Computed values

formula, functional, smallest bond length between F of the adsorbate and Mo of the surface [Å], smallest bond length between B of the adsorbate and Mo of the surface [Å], longest fluorine-boron bond length in the adsorbate [Å]
BF₂ on the (110) surface of molybdenum, rev-vdW-DF2, 2.43, 2.31, 1.39